Simulation summary

the reaction IrCl* → Ir* + Cl* on Ir(111)
functional: rev-vdW-DF2
remark: this method puts whole depositions too far uphill
ΔE of reaction with adsorbates at infinite separation: 0.87 eV

the reaction CH2CHCHCHO* + O* → CH2CHCHCO* + OH* on Rh(111)
functional: rev-vdW-DF2
remark: not checked against measurements
ΔE of reaction with adsorbates at infinite separation: -0.03 eV

amorphous Al₂O₃ surface bearing 7.2 OH groups per nm², reaction butanal → C4H7O* + H* (as an enolate), 1.11 nm² cell
functional: r2SCAN+rVV10
remark: not checked against measurements; one patch of a glass that a learned potential made; the slab has a lower form
reaction energy to the adsorbed products relative to the separated reactants (annealed surface): -0.52 eV

the reaction H2* + Br* → HBr* + H* on Si-terminated hexagonal MoSi2(10-11)
functional: RPBE//rev-vdW-DF2
remark: not checked against measurements; the surface itself rearranges
ΔE of reaction with adsorbates at infinite separation: 0.66 eV

hfac* + N₂H₄* → Hhfac* + NH₂NH* on Ru(0001), Hhfac: hexafluoroacetylacetone (enol), hfac: hexafluoroacetylacetonate
functional: optB88-vdW//rev-vdW-DF2
remark: not checked against measurements
ΔE of reaction with adsorbates at infinite separation: -0.25 eV

amorphous Si3N4 with 4.3 NH2 and 4.3 NH per nm², reaction N-H* + HfCl4 → N-HfCl3* + HCl at a full inhibitor layer of acetylacetone (enol) (bound by Hacac + NH2* → C5H7O2* + NH3; 3.4 per nm²), 1.16 nm² cell
functional: HSE06-D3(BJ)//r2SCAN+rVV10
remark: not checked against measurements; its edge-sharing tetrahedra may be unusually reactive; one patch of a glass that a learned potential made; the slab has a lower form
reaction energy between isolated reactants and isolated products: 1.01 eV

amorphous SiO2 with 4.1 OH per nm², reaction Ru(cymene)(chd) → Ru(cymene)* + chd (with further changes of bonds; Ru(cymene)(chd) = (1,3-cyclohexadiene)(p-cymene)ruthenium), 1.45 nm² cell
functional: r2SCAN+rVV10
remark: not checked against measurements; one patch of a glass that a learned potential made; the slab has a lower form
reaction energy from the separated reactants to the separated products, with the surface annealed: 0.88 eV

the reaction SiI3CH2CHCH2* → CH2CHCH2* + SiI3* on Si-terminated NiSi2(111)
functional: r2SCAN+rVV10//rev-vdW-DF2
remark: not checked against measurements
ΔE of reaction with adsorbates at infinite separation: -0.73 eV